With r²SCAN+rVV10, we obtain for NbTiS4 in P-6m2 (under +3.38% shear between [11-20] and [1-100]) a computed band gap of 0.00 eV.

Calculations on rock-salt TiN in Fm-3m (+1.6% uniaxial strain along [111], other dimensions held) with PBE yield a density of states within about 0.2 eV of the Fermi level of 0.436 states/eV per atom, a mean Fermi velocity of 6.843 10⁵ m/s, an energy relative to the unstrained cell of 3.615 meV/atom and a uniaxial stress, positive in tension of 7.814 GPa.

Calculations on CrMoO6 in P4mm with PBEsol yield an energy of formation of -1.75 eV/atom.

Calculations on YIn2N3 in Immm (same cell size and shape as YSc2N3) with PBE yield a shear modulus (Hill average) of 112.5 GPa and a Young's modulus (Hill average) of 287.9 GPa.

Calculations on Fe2Co3Pd3 in P-4m2 with PBEsol yield a volume of 12.4 Å³/atom.

Calculations on BeGeSb2 in P3m1 with PET-OMAD-S (machine-learned potential) yield a volume of 25.0 Å³/atom.

Calculations on RbOH in Cmcm with PBE yield a lattice constant a of 4.219 Å, a lattice constant c of 4.218 Å, a density of 3.070 g/cm³, a mean distance to the nearest neighbour of 1.574 Å and a shortest distance from Rb to its first shell of neighbours of 2.773 Å. When it is measured, the density is 3.203 g/cm³ (B33).

With PET-OMat-S (machine-learned potential), we obtain for V2SeP in P-6m2 a lowest optical phonon at the zone centre (negative if imaginary) of 212.4 cm⁻¹.